Simulation summary

As2SSe2 (space group P-1), Si_As defect (next to 3 Se), 1 in 12 by rVV10 -> calculated energy gap between occupied and unoccupied states 0.000 eV
(100)-oriented ZrTi3N4 surface (space group I4/mmm), 10.8 Å film by r2SCAN+rVV10 -> calculated energy gap 0.00 eV